First-principles data

formula	symmetry	case	functional	remark	result
Ga(010) on TiO2(110) (rutile structure)	-	-	r²SCAN+rVV10	this method failed a lab check: a work of adhesion's change between two substrates	interface separation energy 0.71 J/m²; min(W_sep, 2γ_metal) 0.71 J/m²
Fe2MnSc2	#59	-	r²SCAN + spin-orbit coupling	-	anisotropy constant K 0.12 MJ/m³; MCA energy 0.021 meV per magnetic atom
HgGdFrSe3	#63	-	r²SCAN+rVV10	-	EFG tensor eigenvalue V_zz for Hg -19.0 ×10²¹ V/m²; quadrupole asymmetry parameter for mercury 0.23; magnitude of e²qQ/h at the Hg site 178 MHz; highest Hg NQR frequency 89.8 MHz
In3Ag2IrMg3	#189	193Ir Mössbauer parameters	r²SCAN	-	quadrupole splitting (QS) at the Ir site 0.48 mm/s; EFG tensor eigenvalue V_zz for Ir 3.09 ×10²¹ V/m²; quadrupole asymmetry parameter for iridium 0.00
AuFe2Hf3	#123	-	r²SCAN + spin-orbit coupling	-	μ_orb of Fe (spins ∥ a) 0.039 Bohr magnetons
AgAl5S8	F-43m	-	r²SCAN	signs depend on the cell's orientation	r41 (electronic contribution) -0.45 pm/V
K8O4Br	#12	-	r²SCAN	-	spin wave stiffness parameter D_sw 93 meV Å²; A_ex 0.09 pJ/m
Cr2FeSe4	#12	-	r²SCAN shifted to the HSE06 gap	-	theoretical onset–gap separation (E_onset − E_gap) 0.22 eV; direct absorption coefficient at 589 nm 17 per μm; ideal solar cell efficiency for a 0.5 μm thick absorber with direct absorption only 26.1 %
Ti3In on amorphous SiO2	-	-	r²SCAN	a learned potential made the glass	work per unit area to separate the interface without relaxation 1.205 J/m²
Yb3Ge5 on Ge(001)	-	-	r²SCAN with HSE06 band edges	-	n-type Schottky barrier height 0.29 eV
Mn4VTa5	#123	-	r²SCAN + spin-orbit coupling	-	m_orb(V) for M ∥ c -0.070 Bohr magnetons; μ_orb of V (spins ∥ a) -0.058 Bohr magnetons
Au2CaSr2	#127	-	r²SCAN	-	EFG tensor eigenvalue V_zz for Au 6.98 ×10²¹ V/m²; quadrupole asymmetry parameter for gold 0.79; magnitude of e²qQ/h at the Au site 92.4 MHz; highest Au NQR frequency 50.8 MHz
tetragonal BaSrTi2O6(110) [perovskite (100)]/orthorhombic BaCO3(101)	-	-	r²SCAN+rVV10 with HSE06 band edges	-	valence band step from the substrate to the film 0.44 eV; conduction band step from the substrate to the film -2.52 eV
Pt3IrSr2Sb4	#115	193Ir Mössbauer parameters	r²SCAN	-	quadrupole splitting (QS) at the Ir site -0.16 mm/s; EFG tensor eigenvalue V_zz for Ir -1.06 ×10²¹ V/m²; quadrupole asymmetry parameter for iridium 0.00
IrRb2BrCl5	#107	193Ir Mössbauer parameters	r²SCAN+rVV10	-	quadrupole splitting (QS) at the Ir site 0.94 mm/s; EFG tensor eigenvalue V_zz for Ir 6.13 ×10²¹ V/m²; quadrupole asymmetry parameter for iridium 0.00
Zn2Mg3Ba2	#12	-	r²SCAN	-	net spin moment 0.02 μ_B/atom
La3AuGe2	Pnma	-	r²SCAN	-	EFG tensor eigenvalue V_zz for Au 37.7 ×10²¹ V/m²; quadrupole asymmetry parameter for gold 0.11; magnitude of e²qQ/h at the Au site 499 MHz; highest Au NQR frequency 250 MHz
Ga2Ir3La	#191	-	r²SCAN	-	bandwidth of hyperbolic dispersion 0.00 eV
HfTl2Se3	#11	point defect Hf_i	HSE06	further charges may be stable	(4+/3+) CTL above the VBM 0.17 eV; (4+/3+) CTL below the CBM 0.85 eV; (3+/2+) CTL above the VBM 0.42 eV; (3+/2+) CTL below the CBM 0.61 eV
Bi4Au4Ba	#137	-	r²SCAN+rVV10	-	magnitude of e²qQ/h at the Au site 155 MHz; highest Au NQR frequency 78.2 MHz
AuAg3Ba	#107	197Au Mössbauer parameters	r²SCAN	-	quadrupole splitting (QS) at the Au site -2.42 mm/s; EFG tensor eigenvalue V_zz for Au -22.8 ×10²¹ V/m²; quadrupole asymmetry parameter for gold 0.00
RbMnOsO6	P312	-	r²SCAN	-	EFG tensor eigenvalue V_zz for Os -30.5 ×10²¹ V/m²; quadrupole asymmetry parameter for osmium 0.19; magnitude of e²qQ/h at the Os site 635 MHz; highest Os NQR frequency 319 MHz
GaCo2Ge	#123	-	r²SCAN + spin-orbit coupling	-	m_orb(Ge) for M ∥ c -0.003 Bohr magnetons; μ_orb of Ge (spins ∥ a) -0.002 Bohr magnetons
Au4CaSi2	#65	-	r²SCAN	-	EFG tensor eigenvalue V_zz for Si 0.86 ×10²¹ V/m²